DFT results

PBEsol run on C grain boundary diffusion along the Σ9 (221)[1-10] symmetric tilt boundary in fcc Cu (remark: the same calculation in r2SCAN missed its lab check) finished: substitutional carbon energy relative to the most stable carbon state there = 0.68 eV, relative energy of interstitial C, referenced to the most stable C state there = 0.00 eV